Computed values

## a-In–Ga–Zn–O with cation ratio In:Ga:Zn = 2:3:1, Zn atom (bonded to 4 O; 3.26 Å from the defect) at an O vacancy holding one H (charge +1; as H on metal; the missing O was bonded to 2 Ga and 1 Zn; nearest metals Ga at 1.7 Å, Ga at 1.7 Å, Zn at 2.6 Å, Ga at 3.5 Å and Zn at 3.5 Å)
r2SCAN results
remark: not checked against measurements; a learned potential made the glass; includes a lasting rearrangement of the glass; without the cell's charged background, about 0.2 eV higher per unit of positive charge; with the core hole its sign may differ
ΔEB(Zn 1s, initial state) with respect to the pristine-film Zn average: 0.03 eV
initial-state ΔBE(Zn 1s) vs. the same atom without the defect: 0.05 eV

## amorphous In-Zn oxide (In:Zn = 1:2), Zn atom (bonded to 4 O; 3.86 Å from the defect) at an O vacancy (charge 0; the missing O was bonded to 3 Zn; nearest metals Zn at 1.5 Å, Zn at 1.7 Å, Zn at 1.7 Å, Zn at 2.9 Å and Zn at 3.2 Å)
r2SCAN results
remark: not checked against measurements; a learned potential made the glass; with the core hole its sign may differ
ΔEB(Zn 1s, initial state) with respect to the pristine-film Zn average: 0.01 eV
initial-state ΔBE(Zn 1s) vs. the same atom without the defect: -0.02 eV

## amorphous InGaZnO4 of low density (4.75 g/cm³), Zn atom (neighbours O at 1.87, 1.95, 2.17 and 2.27 Å; nearest metal Ga at 3.14 Å; 3.82 Å from the defect) at an O vacancy (charge +2; the missing O was bonded to 3 In and 1 Ga; nearest metals In at 2.0 Å, In at 2.2 Å, Ga at 2.4 Å, In at 2.8 Å and Zn at 3.6 Å)
r2SCAN results
remark: not checked against measurements; a learned potential made the glass; includes a lasting rearrangement of the glass; without the cell's charged background, about 0.2 eV higher per unit of positive charge; with the core hole its sign may differ
ΔEB(Zn 1s, initial state) with respect to the pristine-film Zn average: 0.23 eV
initial-state ΔBE(Zn 1s) vs. the same atom without the defect: -0.59 eV

## In-Zn-O in the amorphous phase (In:Zn at. ratio 1:3), Zn atom (bonded to 4 O; 3.83 Å from the defect) at an O vacancy (charge 0; the missing O was bonded to 1 In and 3 Zn; nearest metals In at 1.7 Å, Zn at 1.8 Å, Zn at 2.1 Å, Zn at 2.5 Å and In at 3.3 Å)
r2SCAN results
remark: not checked against measurements; a learned potential made the glass; it may ionize in a larger cell; with the core hole its sign may differ
ΔEB(Zn 1s, initial state) with respect to the pristine-film Zn average: -0.16 eV
initial-state ΔBE(Zn 1s) vs. the same atom without the defect: 0.01 eV

## a-In–Ga–Zn–O with cation ratio In:Ga:Zn = 5:1:6, Zn atom (bonded to 5 O; 3.46 Å from the defect) at interstitial H (charge -1; as a hydroxyl; nearest metals Ga at 2.4 Å, In at 2.5 Å, Ga at 2.5 Å, Zn at 2.6 Å and Zn at 2.6 Å)
r2SCAN results
remark: not checked against measurements; a learned potential made the glass; it may ionize in a larger cell; metals trap two of the electrons, and in HSE06 such forms are almost never as stable as charge +1; includes a lasting rearrangement of the glass; without the cell's charged background, about 0.2 eV higher per unit of positive charge; with the core hole its sign may differ
ΔEB(Zn 1s, initial state) with respect to the pristine-film Zn average: -0.11 eV
initial-state ΔBE(Zn 1s) vs. the same atom without the defect: 0.07 eV

## amorphous Ga-Zn oxide (Ga:Zn = 1:5), Zn atom (with a share of the trapped electrons; neighbours O at 1.99, 2.05 and 2.10 Å; nearest metal Zn at 2.61 Å; 1.9 Å from the defect) at an O vacancy holding one H (charge -1; as H on metal; the missing O was bonded to 4 Zn; nearest metals Zn at 1.9 Å, Zn at 2.0 Å, Zn at 2.1 Å, Zn at 2.2 Å and Zn at 3.4 Å)
r2SCAN results
remark: not checked against measurements; a learned potential made the glass; it may ionize in a larger cell; metals trap two of the electrons, and in HSE06 such forms are almost never as stable as charge +1; without the cell's charged background, about 0.2 eV higher per unit of positive charge; with the core hole its sign may differ
ΔEB(Zn 1s, initial state) with respect to the pristine-film Zn average: 0.32 eV
initial-state ΔBE(Zn 1s) vs. the same atom without the defect: 0.56 eV

## a-In–Ga–Zn–O with cation ratio In:Ga:Zn = 1:3:2, Zn atom (bonded to 4 O; 2.66 Å from the defect) at interstitial H (charge -1; as a hydroxyl; nearest metals Zn at 2.7 Å, Ga at 2.7 Å, Ga at 2.9 Å, In at 2.9 Å and Ga at 3.2 Å)
r2SCAN results
remark: not checked against measurements; a learned potential made the glass; metals trap two of the electrons, and in HSE06 such forms are almost never as stable as charge +1; without the cell's charged background, about 0.2 eV higher per unit of positive charge; with the core hole its sign may differ
ΔEB(Zn 1s, initial state) with respect to the pristine-film Zn average: 0.12 eV
initial-state ΔBE(Zn 1s) vs. the same atom without the defect: 0.35 eV

## amorphous Ga-Zn oxide (Ga:Zn = 2:1), Zn atom (bonded to 4 O; to 5 O without the defect; 3.93 Å from the defect) at an O vacancy (charge 0; the missing O was bonded to 3 Ga; nearest metals Ga at 1.3 Å, Ga at 1.8 Å, Ga at 2.9 Å, Zn at 3.4 Å and Ga at 3.5 Å)
r2SCAN results
remark: not checked against measurements; a learned potential made the glass; includes a lasting rearrangement of the glass; with the core hole its sign may differ
ΔEB(Zn 1s, initial state) with respect to the pristine-film Zn average: 0.62 eV
initial-state ΔBE(Zn 1s) vs. the same atom without the defect: 0.79 eV

## Ga-Zn-O in the amorphous phase (Ga:Zn at. ratio 5:1), Zn atom (bonded to 4 O; 3.74 Å from the defect) at an O vacancy holding one H (charge -1; as H on metal; the missing O was bonded to 3 Ga; nearest metals Ga at 1.6 Å, Ga at 1.7 Å, Ga at 2.1 Å, Ga at 3.2 Å and Ga at 3.6 Å)
r2SCAN results
remark: not checked against measurements; a learned potential made the glass; metals trap two of the electrons; without the cell's charged background, about 0.2 eV higher per unit of positive charge; with the core hole its sign may differ
ΔEB(Zn 1s, initial state) with respect to the pristine-film Zn average: -0.14 eV
initial-state ΔBE(Zn 1s) vs. the same atom without the defect: 0.10 eV

## In-Zn-O in the amorphous phase (In:Zn at. ratio 1:5), Zn atom (bonded to 4 O; 3.39 Å from the defect) at an O vacancy holding one H (charge +1; as H on metal; the missing O was bonded to 2 In and 2 Zn; nearest metals Zn at 2.0 Å, In at 2.2 Å, Zn at 2.3 Å, In at 2.4 Å and In at 2.8 Å)
r2SCAN results
remark: not checked against measurements; a learned potential made the glass; without the cell's charged background, about 0.2 eV higher per unit of positive charge; with the core hole its sign may differ
ΔEB(Zn 1s, initial state) with respect to the pristine-film Zn average: -0.23 eV
initial-state ΔBE(Zn 1s) vs. the same atom without the defect: 0.02 eV

## a-In–Ga–Zn–O with cation ratio In:Ga:Zn = 1:1:2, Zn atom (bonded to 4 O; 2.40 Å from the defect) at interstitial H (charge +1; as a hydroxyl; nearest metals Zn at 2.3 Å, Zn at 2.4 Å, Ga at 2.8 Å, Zn at 3.1 Å and Ga at 3.2 Å)
r2SCAN results
remark: not checked against measurements; a learned potential made the glass; without the cell's charged background, about 0.2 eV higher per unit of positive charge; with the core hole its sign may differ
ΔEB(Zn 1s, initial state) with respect to the pristine-film Zn average: 0.13 eV
initial-state ΔBE(Zn 1s) vs. the same atom without the defect: 0.13 eV

## a-In–Ga–Zn–O with cation ratio In:Ga:Zn = 3:2:1, Zn atom (bonded to 4 O; 2.55 Å from the defect) at interstitial H (charge +1; as a hydroxyl; nearest metals In at 2.5 Å, Zn at 2.5 Å, Zn at 2.8 Å, In at 2.9 Å and In at 3.0 Å)
r2SCAN results
remark: not checked against measurements; a learned potential made the glass; without the cell's charged background, about 0.2 eV higher per unit of positive charge; with the core hole its sign may differ
ΔEB(Zn 1s, initial state) with respect to the pristine-film Zn average: 0.33 eV
initial-state ΔBE(Zn 1s) vs. the same atom without the defect: 0.27 eV

## a-In–Ga–Zn–O with cation ratio In:Ga:Zn = 3:1:1, Zn atom (bonded to 4 O; to 5 O without the defect; 2.59 Å from the defect) at an O vacancy (charge 0; the missing O was bonded to 2 In, 1 Ga and 1 Zn; nearest metals Ga at 1.4 Å, In at 2.0 Å, In at 2.2 Å, Zn at 2.6 Å and Ga at 3.2 Å)
r2SCAN results
remark: not checked against measurements; a learned potential made the glass; it may ionize in a larger cell; with the core hole its sign may differ
ΔEB(Zn 1s, initial state) with respect to the pristine-film Zn average: 0.49 eV
initial-state ΔBE(Zn 1s) vs. the same atom without the defect: 0.20 eV

## a-In–Ga–Zn–O with cation ratio In:Ga:Zn = 1:1:4, Zn atom (bonded to 4 O; 3.40 Å from the defect) at interstitial H (charge -1; as a hydroxyl; nearest metals Ga at 2.5 Å, Zn at 2.6 Å, Zn at 2.6 Å, Zn at 2.9 Å and Ga at 2.9 Å)
r2SCAN results
remark: not checked against measurements; a learned potential made the glass; it may ionize in a larger cell; metals trap two of the electrons, and in HSE06 such forms are almost never as stable as charge +1; without the cell's charged background, about 0.2 eV higher per unit of positive charge; with the core hole its sign may differ
ΔEB(Zn 1s, initial state) with respect to the pristine-film Zn average: -0.08 eV
initial-state ΔBE(Zn 1s) vs. the same atom without the defect: -0.04 eV

## amorphous Ga-Zn oxide (Ga:Zn = 1:2), Zn atom (bonded to 4 O; 3.98 Å from the defect) at an O vacancy (charge +2; the missing O was bonded to 1 Ga and 2 Zn; nearest metals Zn at 1.8 Å, Ga at 1.9 Å, Zn at 2.2 Å, Ga at 3.1 Å and Zn at 3.4 Å)
r2SCAN results
remark: not checked against measurements; a learned potential made the glass; includes a lasting rearrangement of the glass; without the cell's charged background, about 0.2 eV higher per unit of positive charge; with the core hole its sign may differ
ΔEB(Zn 1s, initial state) with respect to the pristine-film Zn average: 0.04 eV
initial-state ΔBE(Zn 1s) vs. the same atom without the defect: 0.37 eV

## a-In–Ga–Zn–O with cation ratio In:Ga:Zn = 1:3:6, Zn atom (bonded to 4 O; 2.50 Å from the defect) at interstitial H (charge +1; as a hydroxyl; nearest metals Zn at 2.3 Å, Zn at 2.4 Å, Zn at 2.5 Å, Zn at 2.6 Å and In at 2.8 Å)
r2SCAN results
remark: not checked against measurements; a learned potential made the glass; includes a lasting rearrangement of the glass; without the cell's charged background, about 0.2 eV higher per unit of positive charge; with the core hole its sign may differ
ΔEB(Zn 1s, initial state) with respect to the pristine-film Zn average: 0.32 eV
initial-state ΔBE(Zn 1s) vs. the same atom without the defect: 0.17 eV

## a-In–Ga–Zn–O with cation ratio In:Ga:Zn = 2:1:3, Zn atom (bonded to 5 O; to 4 O without the defect; 3.46 Å from the defect) at interstitial H (charge +1; as a hydroxyl; nearest metals Zn at 2.3 Å, Zn at 2.5 Å, Zn at 2.5 Å, Zn at 2.6 Å and Ga at 2.8 Å)
r2SCAN results
remark: not checked against measurements; a learned potential made the glass; without the cell's charged background, about 0.2 eV higher per unit of positive charge; with the core hole its sign may differ
ΔEB(Zn 1s, initial state) with respect to the pristine-film Zn average: -0.12 eV
initial-state ΔBE(Zn 1s) vs. the same atom without the defect: 0.08 eV

## amorphous In-Ga-Zn oxide (In:Ga:Zn = 5:1:3), Zn atom (bonded to 4 O; 3.37 Å from the defect) at an O vacancy with one H 2.5 Å away (charge -1; as H on metal; the missing O was bonded to 3 In and 1 Zn; the metals nearest to the vacant site are In at 1.6 Å, In at 1.8 Å, Zn at 2.7 Å, In at 2.7 Å and In at 3.3 Å)
r2SCAN results
remark: not checked against measurements; a learned potential made the glass; metals trap two of the electrons, and in HSE06 such forms are almost never as stable as charge +1; without the cell's charged background, about 0.2 eV higher per unit of positive charge; with the core hole its sign may differ
ΔEB(Zn 1s, initial state) with respect to the pristine-film Zn average: -0.44 eV
initial-state ΔBE(Zn 1s) vs. the same atom without the defect: -0.05 eV

## Ga-Zn-O in the amorphous phase (Ga:Zn at. ratio 1:1), Zn atom (bonded to 4 O; 3.41 Å from the defect) at an O vacancy holding two H (charge 0; as two H on metals; the missing O was bonded to 2 Ga and 1 Zn; nearest metals Ga at 1.8 Å, Ga at 2.1 Å, Zn at 2.1 Å, Ga at 3.5 Å and Zn at 3.7 Å)
r2SCAN results
remark: not checked against measurements; a learned potential made the glass; with the core hole its sign may differ
ΔEB(Zn 1s, initial state) with respect to the pristine-film Zn average: 0.01 eV
initial-state ΔBE(Zn 1s) vs. the same atom without the defect: 0.03 eV